Ba4AlSi3 (space group Pmm2, orthorhombic), interstitial Cu (Cu_i); r²SCAN; Cu binding energy (one added atom) -0.67 eV; excess volume of the cell with one added Cu atom over the pristine cell 12.7 Å^3; change in total magnetization of the cell upon insertion of one Cu atom -1.24 μ_B
SrPt2O4 (space group I41/a, tetragonal); r²SCAN; V/N 13 Å3/atom
Mo4N3 (space group Imm2, orthorhombic); PBEsol; magnetic moment 0.0 μB per atom
Nb5Te4 (space group I4/m); PBEsol; specific surface energy of the easiest face in its most favourable termination 0.29 J/m2
Cu2HfSn (space group P63/mmc, hexagonal); r²SCAN; formation energy -0.2 eV atom⁻¹
massicot (PbO), K dopant on a Pb site (K_Pb); r2SCAN+rVV10, against HSE06's band edges; donor depth below Ec 2.46 eV; acceptor level above the VBM 0.52 eV; ionisation energy of the defect's deepest level with respect to the closer band edge 0.52 eV; defect-related photoluminescence (PL) peak energy 1.56 eV; classical carrier capture barrier ΔEb 0.70 eV
Ba24CrTe15O72 (space group P3m1); r²SCAN; calculated density 6.25 g/cc; formation energy ΔEcp relative to the most competing phases 9 meV/atom; cohesive energy (E_coh) 4.78 eV atom⁻¹
CuTi16Sn3O40 (space group P1, triclinic); HSE06; theoretical energy band gap 0.0 eV
Y8Ge3Te4Se (space group R-3m, rhombohedral); r2SCAN+rVV10; V/N 27 Å3/atom
Hf2Ta2C3 (space group C2/m, monoclinic); r²SCAN; formation energy -0.9 eV atom⁻¹
(310) Ta5Ge3 surface (space group I4/mcm, tetragonal); r2SCAN+rVV10; work function Φ 4.5 eV
YSbSe3 (space group P21/m, monoclinic); DD-RSH-CAM with spin-orbit coupling; theoretical energy band gap 1.4 eV
Cd2ZnTe3 (space group Cc, monoclinic), In dopant on a Cd site (In_Cd); the study of a defect (r2SCAN+rVV10, against HSE06's band edges, with one trapped carrier's self-interaction removed); defect formation energy (DFE) with EF at the center of the band gap, under defect-favoring growth conditions 0.14 eV
Mg16Hf7NbO32 (space group C2/m, monoclinic); r²SCAN; shear modulus μ 63 GPa; elastic modulus (E) 166 GPa
LaSeS5 (space group P1, triclinic); derived from HSE06, and from the study of self-trapping (r2SCAN+rVV10, with the carrier's self-interaction removed), with any spin-orbit correction; theoretical bandgap with any SOC correction, minus the depth of the hole polaron level 1.28 eV
pyrochlore Gd2Ru2O7; r²SCAN; bulk modulus K 206 GPa
(201) LiNi4O5 surface (space group C2/m, monoclinic); r²SCAN; work function Φ 4.7 eV
(010) Cu3TaTe2Se2 surface (space group Cmm2, orthorhombic); HSE06, as a correction to r2SCAN+rVV10; HSE06 ionisation potential (IP) 4.78 eV; electron affinity χ calculated with HSE06 3.01 eV
Ag2HgSnTe4 (space group I-42m, tetragonal); r2SCAN+rVV10 (remark: with most of the surface rearranged); Wulff shape elongation 1; ECS flatness 1.14; relative area of the most exposed facet family in the Wulff construction 49 %; mean specific surface energy of the Wulff polyhedron 0.36 J/m2; formation energy at a particle size of 5 nm -0.044 eV atom⁻¹; Wadell sphericity of the Wulff polyhedron 0.93
(112) LaPt2Al2 surface (space group P4/nmm, tetragonal); the study of adsorption in HSE06 (starting from r2SCAN's structures); DFT-HSE06 adsorption energy of atomic oxygen -1.94 eV
ZnGaAlS4 (space group I-4, tetragonal); r²SCAN; V/N 21 Å3/atom
Zr3Co8Al (space group R3m, rhombohedral); r²SCAN; shear modulus μ 51 GPa; elastic modulus (E) 139 GPa
Ti3Ru (space group Immm, orthorhombic); LDA; bulk modulus K 168 GPa
CaHf2Ir3 (space group P4/mmm); r2SCAN, for its lowest face; surface energy 1.14 J/m2; Φ 1.90 eV